{"formula": "alpha-alumina", "sg": "R-3c", "case": "Ag in an interstitial position, μ_tot(q = +2) = 1 μB, μ_tot(q = +1) = 0 μB", "xc": "DD-r²SCAN", "remark": "the same atoms are lower as another defect; such values missed their lab check", "E_em for electron capture at q = +2 (vertical, if radiative) [eV]": 5.80, "optical ionization energy (vertical) for electron detrapping from charge +1 [eV]": 8.62, "vertical emission energy for radiative hole capture at charge state +1 [eV]": 1.53, "vertical hole photoionization energy of the defect in charge state +2 [eV]": 4.35}
{"formula": "Si2N2O", "sg": "Cmc21", "case": "Cr on Si's site, charge -2, spin 2, about C1 symmetry, nucleus: Si with 1 O at 1.65 Å and 3 N at 1.65 to 1.76 Å, 3.22 Å from the atom with the most spin", "xc": "r²SCAN on HSE06 geometries", "net unpaired spin inside the atomic Voronoi polyhedron [electrons]": 0.011}